Calculated properties

crystal	symmetry	method	Neel temperature [K]	mean field temperature [K]	Curie Weiss temperature [K]	magnon bandwidth [meV]	fastest magnon speed [km/s]	slowest magnon speed [km/s]
BaMnTcO6	P312	r2SCAN+U	64	153	46	117	1.4	0.67